Computed values

## hydroxylated m-HfO2(-111) slab with 2.3 singly coordinated and 2.3 bridge-bonded OH groups per nm² of surface, surface Hf atom (bonded to 6 O, and to F of the adsorbate; 2.0 Å below the adsorbate-free surface's top heavy atom) beside reacted HF (split into F (on Hf) and H (on O)), adsorbate coverage of 0.76 per nm²
r²SCAN ΔSCF on r²SCAN+rVV10 geometries results
remark: its lab check passed, but had no case like this; other products may be lower; less sure for a transition metal in a compound
XPS chemical shift of Hf 4f7/2 from the substrate component: 0.15 eV
initial-state component of the Hf 4f7/2 binding energy shift with respect to the substrate line: -0.04 eV
Hf 4f7/2 final-state shift vs. the substrate line: 0.19 eV